Q: What does HSE06 hybrid DFT give for TiNb2VN4 (Pmm2)?
A: The formation energy is -1.33 eV per atom.

Q: What does DFT (PBEsol) give for Sr3VPO8 (R3m)?
A: The elastic Debye temperature is 409.0 K.